Computed values

r²SCAN predicts that B on Ga's site next to P on N's site in wurtzite GaN (space group P63mc) (charge 0, Cs symmetry) has a ⟨d(B–N)⟩ over 3 N neighbors of the defect B of 1.641 Å and a net μ_spin of 0 μB.

HSE06 ΔSCF on r2SCAN geometries gives the La_Al-Zr_Al associate in alpha-alumina (space group R-3c) (charge +1, atom: Zr with 6 O at 2.01 to 2.09 Å, part of the defect) (remark: such values missed their lab check, which had only other elements) a Zr 3d BE shift referenced to the zirconium-on-aluminum defect with charge +1 of -0.32 eV.

r2SCAN+rVV10 gives a cluster of 2 Pd atoms on adsorbate-free Si(100) in the p(2×2) buckled-dimer reconstruction (lowest-energy structure lying parallel to the surface) (remark: an atom lies within the surface) a shortest intracluster Pd–Pd distance of 3.06 Å, a d_min(Si_surf) of 2.38 Å, a cluster net charge from Bader analysis of -0.80 e, a net Hirshfeld spin moment of the cluster of 0.0 μB and an E_adh (vs. isolated cluster at its as-adsorbed geometry, positive if bound) of 7.83 eV.

r2SCAN+rVV10 gives the band of the bend of OH bonded to two Hf (the 2nd highest in wavenumber of 5 such; one mode per cell) at the reacting site before the step O-HfCl3* + H2O → O-HfCl2(OH)* + HCl (earlier: HfCl4 binds at O-H and loses Cl as HCl) on amorphous HfO2 slab bearing 6.7 OH per square nanometer of surface (computational cell 1.2 nm² in area) (remark: not checked against measurements; one small patch, and a learned potential made the glass) a per-cell infrared absorption intensity for light polarized normal to the surface of 0.1 km/mol.

r2SCAN+rVV10//rev-vdW-DF2 gives Al(CH3)2Cl adsorbed on the CH3-precovered (6.6 nm⁻²), Al/Co-terminated CoAl(110) surface (slab area 0.91 × 10⁻¹⁴ cm² per cell) (remark: the same calculation in rev-vdW-DF2 missed its lab check on clean surfaces; the layer rearranges into a higher form than its reference, and a lower one may exist; an adsorbed state may be short-lived; it may split as it lands; the slab's lower magnetic state isn't used) a ΔE_ads relative to the clean surface (positive = weaker adsorption) of 0.87 eV.

HSE06 (relaxed in HSE06) gives O at an interstitial site in amorphous In-Ga-Zn oxide (In:Ga:Zn = 1:2:1 at. ratio) (remark: a learned potential made the glass; not checked against measurements; it may sooner change its charge at most sites; a lower hop is often missed) a standard deviation over sites of the lowest single-hop barrier (charge 0, the O-O bond passes to another pair of O) of 0.26 eV.

GGA-PBEsol predicts that the F_S-O_S associate in 2H-molybdenum disulfide (space group P6_3/mmc) (2H polytype, at the measured lattice, charge -1, Cs symmetry, local vibrational mode: the 2nd highest of 4) (remark: may lie within the host's longitudinal optical band) has a harmonic vibrational frequency of 494 cm⁻¹.

HISS predicts that B_i in α-quartz silica (M_tot = 0 μ_B at q = +3, M_tot = 1 μ_B at q = +2) (remark: one charge is never the lowest (negative U); an unsure charge correction; one vibration describes it poorly; such values missed their lab check) has a Huang–Rhys factor in charge state +3, starting from the geometry of charge state +2 of 55, a 1D effective phonon energy ħΩ, charge +3, +3/+2 CCD of 66 meV and a 1D effective phonon energy ħΩ, charge +2, +3/+2 CCD of 47 meV.

r2SCAN on HSE06 geometries predicts that As on C's site next to interstitial C in C (space group Fd-3m) (charge 0, spin 1/2, about Cs symmetry, nucleus: C with 4 C at 1.45 to 1.58 Å, 2.22 Å from the atom with the most spin, mean of 2 alike) (remark: its atoms moved far from the named sites) has a spin-up minus spin-down electron count in the atom's Voronoi cell of 0.042 electrons.

HSE06 predicts that F added to a regular Si-Si bond near the interface of SiO2 on unstrained Si0.25Ge0.75(001) (0.7 Å from interface 2 on the Si0.25Ge0.75 side) (remark: one site in one model; a metastable level; this method missed its lab check) has a Fermi level position above the Si0.25Ge0.75 VBM where the stable charge state changes between +1 and 0 of 0.41 eV.

r2SCAN ΔSCF on HSE06 geometries gives an N atom (bonded to 3 Ga at 1.84 to 1.85 Å; 2.2 Å from the defect's centre; 3.5 Å into the GaN from the interface at the N face (000-1) of GaN) at a Ga vacancy (charge -3; 4.2 Å into the GaN from the interface at the N face (000-1) of GaN) in a stack of Al2O3 on GaN(0001) (remark: atoms' shifts narrowly missed their lab check; one small model of the interface; the glass has partly ordered) a N 1s BE shift (reference: mean line position inside defect-free GaN) of -2.46 eV.

DD-PBE0 on HSE06 geometries predicts that Hg_Si in zinc-blende Si0.5Ge0.5 (space group F-43m) (an ordered alloy, charge +1, spin 3/2, about Td symmetry, nucleus: Hg with 4 Ge at 2.59 to 2.60 Å, part of the defect and with the most spin) (remark: the ground state is unsure; probably depends on the cell's size; sensitive to the k-mesh; the isotropic part lacks core polarization) has a ¹⁹⁹Hg isotropic hyperfine parameter a of -281 MHz and an anisotropic ¹⁹⁹Hg hyperfine constant b (A∥ = a + 2b) of 0.00 MHz.